{"compound": "a-Si₃N₄ with 4.3 NH₂/nm² and 4.3 NH/nm²", "system": "bis(ethylcyclopentadienyl)ruthenium adsorbed on a full inhibitor layer of 2,2,6,6-tetramethyl-3,5-heptanedione (enol) (bound by Hthd + NH2* → C11H19O2* + NH3; 1.7 per nm²), less one molecule per cell,, 1.16 nm² cell, gas at 10 Pa", "method": "transition-state theory on ωB97M-V//r²SCAN+rVV10", "remark": "not checked against measurements; crowded by its periodic images; one patch of a glass that a learned potential made; the reference layer relaxed to a lower form; the slab has a lower form; with estimated vibrations", "log10 θ_eq of the intact molecule at 250 °C, neglecting reactions": -3.5}
{"compound": "clean (110) surface of tungsten", "system": "p-toluidine adsorbed, 1.13 nm² cell, gas at 10 Pa", "method": "transition-state theory on r²SCAN+rVV10", "log10 θ_eq of the intact molecule at 250 °C, neglecting reactions": 0.0}
{"compound": "amorphous SiO₂ surface with an OH density of 4.1 nm⁻²", "system": "MoO2Cl2 adsorbed on a full inhibitor layer of dichlorodimethylsilane (bound by SiMe2Cl2 + H* → SiC2H6Cl* + HCl; 2.8 per nm²), less one molecule per cell,, 1.45 nm² cell, gas at 10 Pa", "method": "transition-state theory on rev-vdW-DF2//r²SCAN+rVV10", "remark": "not checked against measurements; one patch of a glass that a learned potential made; the slab has a lower form; with estimated vibrations", "log10 θ_eq of the intact molecule at 400 °C, neglecting reactions": -9.7}
{"compound": "Cu(100), with half a layer of Cl in fourfold hollows (c(2×2))", "system": "(dimethylamino)trimethylsilane adsorbed, 1.01 nm² cell, gas at 10 Pa", "method": "transition-state theory on rev-vdW-DF2//r²SCAN+rVV10", "remark": "not checked against measurements", "log10 θ_eq of the intact molecule at 250 °C, neglecting reactions": -8.2}
{"compound": "amorphous Al₂O₃ surface with an OH density of 7.2 nm⁻²", "system": "tetrakis(dimethylamido)hafnium adsorbed on a full inhibitor layer of acetic acid (bound by AcOH + OH* → C2H3O2* + H2O; 5.4 per nm²), 1.11 nm² cell, gas at 10 Pa", "method": "transition-state theory on optB88-vdW//r²SCAN+rVV10", "remark": "not checked against measurements; one patch of a glass that a learned potential made; the reference layer relaxed to a lower form; the slab has a lower form; with estimated vibrations", "log10 θ_eq of the intact molecule at 250 °C, neglecting reactions": -7.4}
{"compound": "amorphous Ta₂O₅ surface with an OH density of 4.7 nm⁻²", "system": "H2O adsorbed on a full inhibitor layer of aniline (bound by aniline + OH* → C6H6N* + H2O; 3.9 per nm²), 1.27 nm² cell, gas at 10 Pa", "method": "transition-state theory on r²SCAN+rVV10", "remark": "this method missed its lab check on layers' densities and losses; one patch of a glass that a learned potential made; the slab has a lower form", "log10 θ_eq of the intact molecule at 250 °C, neglecting reactions": -3.6}
{"compound": "clean (0001) surface of ruthenium", "system": "tetrakis(dimethylamido)hafnium adsorbed on a full inhibitor layer of ethanethiol (bound by EtSH → C2H5S* + ½ H2; 6.3 per nm²), less one molecule per cell,, 1.57 nm² cell, gas at 10 Pa", "method": "transition-state theory on r²SCAN+rVV10", "remark": "not checked against measurements; with estimated vibrations", "log10 θ_eq of the intact molecule at 250 °C, neglecting reactions": -9.8}
{"compound": "amorphous HfO₂ surface with an OH density of 6.7 nm⁻²", "system": "SiH4 adsorbed, 1.19 nm² cell, gas at 10 Pa", "method": "transition-state theory on optB88-vdW//r²SCAN+rVV10", "remark": "not checked against measurements; one patch of a glass that a learned potential made", "log10 θ_eq of the intact molecule at 250 °C, neglecting reactions": -6.6}